{"formula": "Ni/W(110) (single adatom)", "xc": "r²SCAN+rVV10", "shortest distance to an W atom at the transition state of the lowest-barrier hop [Å]": 2.34, "height h at the TS of the most favorable hop, above the top atom of the clean surface [Å]": 1.86, "net atomic charge from Bader analysis at the saddle of the easiest hop [e]": -0.32, "Hirshfeld spin moment (absolute value) of the diffusing adatom at the top of the lowest hopping barrier [μB]": 0.00}